Calculated properties

Calculations on the (110) surface plane of MgTi$_{3}$ (space group Pm$\bar{3}$m, cubic) with r2SCAN yield a surface energy γ of 1.62 J m⁻².

With r2SCAN, we obtain for triclinic Rb24Pb7RuF48 (space group P-1) a mean atomic volume of 20.1 Å3/atom.

With a hydrogen-like model (on r2SCAN+rVV10's band mass), we obtain for the Zn interstitial in AgIn$_{2}$AsS$_{2}$ (space group I$\bar{4}$m2, tetragonal) (remark: a hydrogen-like estimate) a donor transition level below the conduction band minimum of 0.01 eV and an ionization energy of the deepest defect level, measured from the nearer band edge of 0.04 eV.

Calculations on Ni$_{3}$Bi$_{2}$Se$_{2}$ (space group R$\bar{3}$m, rhombohedral) with r2SCAN+rVV10 yield an E$_{form}$ of -0.17 eV atom⁻¹.